Formula  Method  Remark  Hirshfeld (stockholder) charge of nickel in the product [e]
the gas-phase oxidative addition NiCl2 + H2S → NiH(SH)Cl2  ωB97X-D3(BJ)  spin-contaminated; a species has a lower, rearranged form  0.20